Computed values

AM05 gives Si3GeO8 [C2] a V/N of 15 Å3/atom.